{"compound": "Sb2SnTe4Se", "space_group": "#1", "method": "HSE06+D3", "mean nearest-neighbour (NN) distance of tellurium for a coordination number of 2 [Å]": 2.797}
{"compound": "In2CaTeS3", "space_group": "#5", "method": "HSE06", "mean nearest-neighbour (NN) distance of tellurium for a coordination number of 2 [Å]": 2.782, "mean nearest-neighbour (NN) distance of sulfur for a coordination number of 2 [Å]": 2.487}
{"compound": "Pd2Cs4TeSe3", "space_group": "#6", "method": "HSE06", "mean nearest-neighbour (NN) distance of tellurium for a coordination number of 2 [Å]": 2.610, "mean nearest-neighbour (NN) distance of selenium for a coordination number of 2 [Å]": 2.521}